First-principles data

crystal & symmetry & lab value & theory & result \\
\hline
CaRh6Si4 & P-6m2 & - & anisotropic Eliashberg theory in PBEsol & superconducting temperature by anisotropic Eliashberg theory 0.0 K \\
CaHg$_3$ & Pm$\bar{3}$m, #221 & - & PBEsol, quasi-harmonic to first order & mean linear thermal expansion at 300 K by PBEsol 33.3 10⁻⁶/K; mean Grüneisen parameter at 300 K by PBEsol 2.63; thermal pressure coefficient at 300 K by PBEsol 4.53 MPa/K \\
NbOCl$_2$ & C2, #5 & - & r²SCAN+rVV10 & least principal strain coefficient in a field along the polar axis -10.1 pC/N; largest coupling of a shear thickness vibration 38.3 %; largest transverse coefficient e31,f of a clamped film 0.95 C/m²; largest harvesting figure e31,f²/ε 11.1 GPa \\
YIr$_5$ & P6/mmm, #191 & - & r2SCAN & density 16.91 g/cm³; energy above competing phases 135 meV/atom; cohesive energy 6.92 eV/atom; states at Fermi level 1.20 per eV per atom \\
MgSn$_3$Te$_4$ & I4/mmm, #139 & - & vdW-DF3-opt2 & density 5.99 g/cm³; energy above competing phases 26 meV/atom; states at Fermi level 0.01 per eV per atom \\
Sc(NH2)3 & P-1 & - & the Bethe-Salpeter equation (on r²SCAN's bands) & binding energy of the lowest singlet exciton by the Bethe-Salpeter equation 1.451 eV; height of the first bright exciton above the lowest singlet 0.000 meV; separation of the lowest singlet from the first that isn't dark 0.000 meV; total oscillator strength of the first bright exciton 1.85 per nm³; best-polarised oscillator strength of the first bright exciton 5.6 per nm³; height of the lowest singlet exciton above the lowest triplet 89.6 meV \\
monoclinic NiP$_2$ & - & band gap = 0.5 eV (monoclinic, polycrystal, thermal gap extrapolated to 0 K, resistivity vs temperature) & r2SCAN & calculated band gap 0.5 eV \\
KLuCdPo$_3$ & Cmcm, #63 & - & r²SCAN+rVV10 & net moment 0.0 μB per atom \\